Computed values

r2SCAN predicts that intermetallic Fe2CoIr6 (P-31m, No. 162) ((0001) in-plane biaxial strain of +4.5%, no out-of-plane cell relaxation) has a lowest optical phonon at the zone centre (negative if imaginary) of 17.44 cm⁻¹.

rVV10 gives intermetallic CdCrSn (P4/nmm, No. 129) an energy of formation of 0.28 eV/atom.

CAM-B3LYP gives lanthanum iron fluoride (LaFeF6) (Fm-3m, No. 225) (biaxial ε_∥ = +1.6%, (110) plane) (remark: without LO-TO splitting) a top optical phonon of 604 cm-1.

PBEsol gives ordered Rb2Se0.5Te0.5 (P4/mmm, No. 123) a shear modulus (Hill average) of 6.29 GPa, a Young's modulus (Hill average) of 16.40 GPa, an elastic constant C11 of 21.92 GPa, an elastic constant C12 of 10.47 GPa and an elastic constant C13 of 9.16 GPa.

r2SCAN gives ordered In0.25Ga0.25Al0.5N (C2/m, No. 12) (pressurized to 12 GPa) a calculated smallest direct gap of 3.170 eV.

r2SCAN predicts that ordered Mg0.2Hg0.6Zn0.2Te (R3m, No. 160) (-1.2% [11-20] uniaxial strain) has an energy relative to the unstrained cell of 0.643 meV/atom and a uniaxial stress, positive in tension of -0.510 GPa.

HISS predicts that intermetallic HfPtZn2 (Fm-3m, No. 225) has a volume of 15.4 Å³/atom.

HSE06 predicts that ZrPtCuSn (F-43m) has a lowest optical phonon at the zone centre (negative if imaginary) of 96.42 cm⁻¹.